Simulation summary

compound  system  method  remark  result
atomic F adsorbed on Al-terminated Ni2Al3(10-11)  -  rev-vdW-DF2  this method missed its lab check on binding energies  Gibbs free energy change on adsorption (harmonic) at 200 °C and 10 Pa -4.98 eV; Gibbs free energy change on adsorption (harmonic) at 300 °C and 10 Pa -4.77 eV; Gibbs free energy change on adsorption (harmonic) at 400 °C and 10 Pa -4.56 eV
Al(CH3CH(CH2)CH3)Cl2 adsorbed on Al/Ru-terminated RuAl(110)  -  RPBE//rev-vdW-DF2  the same calculation in rev-vdW-DF2 missed its lab check on binding energies  Gibbs free energy change on adsorption (harmonic) at 200 °C and 10 Pa 0.44 eV; Gibbs free energy change on adsorption (harmonic) at 300 °C and 10 Pa 0.73 eV; Gibbs free energy change on adsorption (harmonic) at 400 °C and 10 Pa 1.03 eV
CH3 adsorbed on θ-CuAl2(101) (Al/Cu-terminated)  -  optB88-vdW//rev-vdW-DF2  the same calculation in rev-vdW-DF2 missed its lab check on binding energies  Gibbs free energy change on adsorption (harmonic) at 200 °C and 10 Pa -1.01 eV; Gibbs free energy change on adsorption (harmonic) at 300 °C and 10 Pa -0.78 eV; Gibbs free energy change on adsorption (harmonic) at 400 °C and 10 Pa -0.56 eV
Hf/N-terminated HfN(100) with adsorbed HfI3  -  optB88-vdW//rev-vdW-DF2  the same calculation in rev-vdW-DF2 missed its lab check on binding energies  Gibbs free energy change on adsorption (harmonic) at 200 °C and 10 Pa -3.25 eV; Gibbs free energy change on adsorption (harmonic) at 300 °C and 10 Pa -2.96 eV; Gibbs free energy change on adsorption (harmonic) at 400 °C and 10 Pa -2.67 eV
Al(Me-amd)Cl2 adsorbed on Al-terminated NiAl(100)  Me-amd: N,N'-dimethylacetamidinate  optB88-vdW//rev-vdW-DF2  the same calculation in rev-vdW-DF2 missed its lab check on binding energies  Gibbs free energy change on adsorption (harmonic) at 200 °C and 10 Pa -1.91 eV; Gibbs free energy change on adsorption (harmonic) at 300 °C and 10 Pa -1.55 eV; Gibbs free energy change on adsorption (harmonic) at 400 °C and 10 Pa -1.20 eV
cyclo[CH(SiCl3)CHCHCHCH] adsorbed on Si-terminated Mo5Si3(110)  -  optB88-vdW//rev-vdW-DF2  the same calculation in rev-vdW-DF2 missed its lab check on binding energies  Gibbs free energy change on adsorption (harmonic) at 200 °C and 10 Pa -0.15 eV; Gibbs free energy change on adsorption (harmonic) at 300 °C and 10 Pa 0.16 eV; Gibbs free energy change on adsorption (harmonic) at 400 °C and 10 Pa 0.47 eV
Co(Me-amd)2 adsorbed on Co/Si-terminated CoSi(100)  Me-amd: N,N'-dimethylacetamidinate  RPBE//rev-vdW-DF2  the same calculation in rev-vdW-DF2 missed its lab check on binding energies  Gibbs free energy change on adsorption (harmonic) at 300 °C and 10 Pa -0.09 eV; Gibbs free energy change on adsorption (harmonic) at 400 °C and 10 Pa 0.29 eV
Co(acac)3 adsorbed on Co(0001)  acac: acetylacetonate  r²SCAN+rVV10//rev-vdW-DF2  the same calculation in rev-vdW-DF2 missed its lab check on binding energies; its magnetic state may differ from rev-vdW-DF2's  Gibbs free energy change on adsorption (harmonic) at 200 °C and 10 Pa -1.84 eV; Gibbs free energy change on adsorption (harmonic) at 300 °C and 10 Pa -1.47 eV; Gibbs free energy change on adsorption (harmonic) at 400 °C and 10 Pa -1.12 eV
Al(C2H5)Cl2 adsorbed on Al/Cu-terminated η2-CuAl(001) (axes b < c < a)  -  r²SCAN+rVV10//rev-vdW-DF2  the same calculation in rev-vdW-DF2 missed its lab check on binding energies  Gibbs free energy change on adsorption (harmonic) at 200 °C and 10 Pa -0.95 eV; Gibbs free energy change on adsorption (harmonic) at 300 °C and 10 Pa -0.67 eV; Gibbs free energy change on adsorption (harmonic) at 400 °C and 10 Pa -0.40 eV
SiCl3OC(CH3)(CHC(CH3)(O)) adsorbed on Sc/Si-terminated ScSi(010) (axes c < a < b)  -  rev-vdW-DF2  this method missed its lab check on binding energies; a lower, chelated state may have been missed  Gibbs free energy change on adsorption (harmonic) at 200 °C and 10 Pa -1.92 eV; Gibbs free energy change on adsorption (harmonic) at 300 °C and 10 Pa -1.61 eV; Gibbs free energy change on adsorption (harmonic) at 400 °C and 10 Pa -1.31 eV
Ta(CH3O)5 adsorbed on N-terminated ε-TaN(10-11)  -  r²SCAN+rVV10//rev-vdW-DF2  the same calculation in rev-vdW-DF2 missed its lab check on binding energies; some starts fell apart, so it may be short-lived  Gibbs free energy change on adsorption (harmonic) at 200 °C and 10 Pa -3.34 eV; Gibbs free energy change on adsorption (harmonic) at 300 °C and 10 Pa -2.96 eV; Gibbs free energy change on adsorption (harmonic) at 400 °C and 10 Pa -2.59 eV
CHCCHCO* on Rh(100)  -  r²SCAN+rVV10//rev-vdW-DF2  the same calculation in rev-vdW-DF2 missed its lab check on binding energies  Gibbs free energy change on adsorption (harmonic) at 200 °C and 10 Pa -3.55 eV; Gibbs free energy change on adsorption (harmonic) at 300 °C and 10 Pa -3.25 eV; Gibbs free energy change on adsorption (harmonic) at 400 °C and 10 Pa -2.94 eV
NiCl2* on Ni(111)  -  r²SCAN+rVV10//rev-vdW-DF2  the same calculation in rev-vdW-DF2 missed its lab check on binding energies  Gibbs free energy change on adsorption (harmonic) at 200 °C and 10 Pa -1.97 eV; Gibbs free energy change on adsorption (harmonic) at 300 °C and 10 Pa -1.71 eV; Gibbs free energy change on adsorption (harmonic) at 400 °C and 10 Pa -1.46 eV
Si/Ti-terminated Ti5Si3(0001) with adsorbed HCHO  -  optB88-vdW//rev-vdW-DF2  the same calculation in rev-vdW-DF2 missed its lab check on binding energies; the program warned about an electronic state  Gibbs free energy change on adsorption (harmonic) at 200 °C and 10 Pa -1.84 eV; Gibbs free energy change on adsorption (harmonic) at 300 °C and 10 Pa -1.58 eV; Gibbs free energy change on adsorption (harmonic) at 400 °C and 10 Pa -1.32 eV